Compound; Symmetry; Case; Method; Result
β-MoB; Cmcm; -1.6% biaxial strain in the (001) plane; PBEsol; lowest q = 0 optical phonon frequency ν_opt (minus sign if imaginary) 225.3 cm^-1
Ta2NbRu; P4/mmm; -2.25% isotropic strain within the (100) plane; rev-vdW-DF2; lowest q = 0 optical phonon frequency ν_opt (minus sign if imaginary) 121.8 cm^-1
CaMg2Ag2; I4/mmm; -; N12; lowest q = 0 optical phonon frequency ν_opt (minus sign if imaginary) 88.27 cm^-1
Ag2Al2Se2TeS; P1; pressure: 6 GPa; r2SCAN; "lowest q = 0 optical phonon frequency ν_opt (minus sign if imaginary) 26.59 cm^-1; direction-averaged optical dielectric constant 6.689; zero-frequency electronic refractive index (directional average) 2.586"
Sc2Pd2Zn; Immm; -; PBEsol; "lowest q = 0 optical phonon frequency ν_opt (minus sign if imaginary) 77.58 cm^-1; electron-phonon coupling constant λ 0.375; electron MFP at 300 K 5.344 nm"
Ru2PtAl3; P4/mmm; -; PBEsol; "lowest q = 0 optical phonon frequency ν_opt (minus sign if imaginary) 89.03 cm^-1; ab-plane electron-phonon resistivity at 300 K 8.028 μΩ cm; c-axis resistivity due to electron-phonon scattering at 300 K 12.21 μΩ cm; electron MFP at 300 K 15.50 nm"
Pd5Al; C2/m; -; PBEsol; lowest q = 0 optical phonon frequency ν_opt (minus sign if imaginary) 84.78 cm^-1
YAgOSe; R-3m; -; r2SCAN; lowest q = 0 optical phonon frequency ν_opt (minus sign if imaginary) 74.42 cm^-1